clean (110) facet of W, H2O adsorbed on a full inhibitor layer of ethanethiol (bound by EtSH → C2H5S* + ½ H2; 6.1 per nm²), surface cell area 1.48 nm² by transition-state theory on optB88-vdW//r2SCAN+rVV10 (remark: r2SCAN+rVV10 missed its lab check on layers' densities and losses) -> Arrhenius desorption activation energy of the intact molecule at 250 °C 0.02 eV, log10 of the rate coefficient for molecular desorption in s⁻¹ at 150 °C 12.4, log10 of the rate coefficient for molecular desorption in s⁻¹ at 250 °C 12.4, log10 of the rate coefficient for molecular desorption in s⁻¹ at 350 °C 12.4, log10 of the rate coefficient for molecular desorption in s⁻¹ at 450 °C 12.4
Ru(0001) with a (2×2) overlayer of 0.25 ML O in hcp hollow sites, MoO2Cl2 adsorbed on a full inhibitor layer of aniline (bound by aniline → C6H6N* + ½ H2; 4.0 per nm²), less one molecule per cell,, surface cell area 1.76 nm² by transition-state theory on optB88-vdW//r2SCAN+rVV10 (remark: not checked against measurements; with estimated vibrations) -> Arrhenius desorption activation energy of the intact molecule at 400 °C 1.60 eV, log10 of the rate coefficient for molecular desorption in s⁻¹ at 250 °C 1.7, log10 of the rate coefficient for molecular desorption in s⁻¹ at 400 °C 5.2, log10 of the rate coefficient for molecular desorption in s⁻¹ at 550 °C 7.3
clean (111) facet of Cu, hydridodimethylaluminium adsorbed on a full inhibitor layer of aniline (bound by aniline → C6H6N* + ½ H2; 5.4 per nm²), surface cell area 1.48 nm² by transition-state theory on optB88-vdW//r2SCAN+rVV10 (remark: not checked against measurements; with estimated vibrations) -> Arrhenius desorption activation energy of the intact molecule at 250 °C 0.36 eV, log10 of the rate coefficient for molecular desorption in s⁻¹ at 150 °C 11.5, log10 of the rate coefficient for molecular desorption in s⁻¹ at 250 °C 12.4, log10 of the rate coefficient for molecular desorption in s⁻¹ at 350 °C 12.9
clean TiN(100) surface, dicarbonyl(methylcyclopentadienyl)(nitrosyl)molybdenum adsorbed on a full inhibitor layer of aniline (bound by aniline → C6H6N* + ½ H2; 4.5 per nm²), less one molecule per cell,, surface cell area 1.78 nm² by transition-state theory on optB88-vdW//r2SCAN+rVV10 (remark: not checked against measurements; its electronic state is in doubt; with estimated vibrations) -> Arrhenius desorption activation energy of the intact molecule at 250 °C 0.83 eV, log10 of the rate coefficient for molecular desorption in s⁻¹ at 150 °C 8.0, log10 of the rate coefficient for molecular desorption in s⁻¹ at 250 °C 9.9, log10 of the rate coefficient for molecular desorption in s⁻¹ at 350 °C 11.2
amorphous HfO2 with 6.7 F per nm², MoOCl4 adsorbed, 1.19 nm² cell by transition-state theory on r2SCAN+rVV10 (remark: not checked against measurements; one patch of a glass that a learned potential made; the slab has a lower form) -> Arrhenius desorption activation energy of the intact molecule at 250 °C 1.56 eV, log10 of the pre-exponential factor for molecular desorption in s⁻¹ at 250 °C 17.7, log10 of the rate coefficient for molecular desorption in s⁻¹ at 150 °C -0.9, log10 of the rate coefficient for molecular desorption in s⁻¹ at 250 °C 2.7, log10 of the rate coefficient for molecular desorption in s⁻¹ at 350 °C 5.1, log10 of the rate coefficient for molecular desorption in s⁻¹ at 450 °C 6.8
amorphous SiO2 with 4.1 OH per nm², H2O adsorbed on a full inhibitor layer of octylphosphonic acid (bound by OctPO3H2 + OH* → PC8H18O3* + H2O; 4.1 per nm²), 1.45 nm² cell by transition-state theory on r2SCAN+rVV10 (remark: this method missed its lab check on layers' densities and losses; one patch of a glass that a learned potential made; the reference surface relaxed to a lower form; the slab has a lower form) -> Arrhenius desorption activation energy of the intact molecule at 250 °C 0.85 eV, log10 of the pre-exponential factor for molecular desorption in s⁻¹ at 250 °C 17.5, log10 of the rate coefficient for molecular desorption in s⁻¹ at 150 °C 7.3, log10 of the rate coefficient for molecular desorption in s⁻¹ at 250 °C 9.3, log10 of the rate coefficient for molecular desorption in s⁻¹ at 350 °C 10.6, log10 of the rate coefficient for molecular desorption in s⁻¹ at 450 °C 11.5